First-principles data

* hexalithium uranate (R3̄m, rhombohedral), (0001) biaxial strain, ε = +3%: DFT (PBEsol) (remark: doubtful: two programs disagree under PBEsol) hole mass (harmonic mean over directions) 2.426 m_e
* tetragonal strontium stannate: AM05 (remark: doubtful) hole mass (harmonic mean over directions) 1.786 m_e
* NbCo4Pt (F-43m), +3% biaxial strain in the (001) plane, other dimensions held: HSE06 hybrid DFT computed band gap 0.00 eV
* IrPtNiGa (P4/nmm, tetragonal): MACE-MPA-0 (machine-learned potential) elastic constant C44 88.08 GPa, Poisson's ratio (Hill average) 0.361, longitudinal speed of sound in a polycrystal 4.472 km/s, transverse speed of sound in a polycrystal 2.088 km/s, elastic Debye temperature 292.1 K
* OsO4 (I-42m), at 1 GPa: MVS electron effective mass 1.91 m_e
* orthorhombic SrCuO₂, -1% axial strain in the [010] direction: DFT (PBEsol) density of states within about 0.2 eV of the Fermi level 0.734 states/eV per atom, spin polarisation near the Fermi level -0.20 %, largest spin moment on one atom 0.041 μB
* Sr₄BaS₅ (I4/m, tetragonal): PET-MAD-S 1.6 (machine-learned potential) shear modulus (Hill average) 33.10 GPa, Young's modulus (Hill average) 81.70 GPa, elastic constant C11 106.6 GPa, elastic constant C12 27.82 GPa, elastic constant C13 19.63 GPa, elastic constant C33 113.7 GPa
* Mg₄CuPdGe₂ (P6̄m2, hexagonal), +2% axial strain in the [11̄00] direction: DFT (PBEsol) volume 17.6 Å³/atom